Simulation summary

At the PBEsol level, Ba2AuSbS4 in Pmmm (at 0.5 GPa) shows a lattice constant a of 4.154 Å, a lattice constant b of 5.403 Å, a lattice constant c of 9.742 Å, a density of 5.480 g/cm³, a mean distance to the nearest neighbour of 2.734 Å and a shortest distance from Ba to its first shell of neighbours of 2.860 Å.
According to MACE-MPA-0 (machine-learned potential), GaAl2P2As in Imm2 (remark: without LO-TO splitting) has a highest zone-center phonon frequency of 415 cm-1.
According to PBEsol, Hf2GeSiO8 in Pm has a shortest distance from Ge to its first shell of neighbours of 1.885 Å and a longest distance from Ge to its first shell of neighbours of 1.965 Å.
According to PBEsol+D3, CsGeCl3 in R3m (remark: doubtful: this method may have relaxed the cell to another structure than the given one) has a volume of 28.5 Å³/atom.
At the PBE level, Ga3SbAs2 in P3m1 shows a shear modulus (Hill average) of 33.39 GPa, a Young's modulus (Hill average) of 82.87 GPa, an elastic constant C11 of 100.6 GPa, an elastic constant C12 of 32.83 GPa, an elastic constant C13 of 24.68 GPa and an elastic constant C33 of 114.3 GPa.
According to GLLB-SC, PbZnSeTe in R3m has a mean electron effective mass of 0.46 m_e.
At the PET-OMat-S (machine-learned potential) level, FeNiSbI in P3m1 (remark: doubtful: it relaxed to a cell whose proportions differ from the given one's by over 8%) shows a lowest optical phonon at the zone centre (negative if imaginary) of 53.41 cm⁻¹.
According to PBEsol, Hf4PtCd in C2/m has a density of states within about 0.2 eV of the Fermi level of 0.608 states/eV per atom.
At the HSE06 level, Sc2H3P3O9 in P63/m shows a calculated smallest direct gap of 6.713 eV.
According to HSE03, PbTiO2S in Amm2 has a calculated smallest direct gap of 1.984 eV.
At the MACE-MPA-0 (machine-learned potential) level, NaCoCl3 in Cmcm shows a lowest optical phonon at the zone centre (negative if imaginary) of 62.35 cm⁻¹.
According to PBE, TaVO5 in Cmcm (remark: doubtful: it includes the strain energy of another functional's geometry) has a formation energy of -2.46 eV/atom.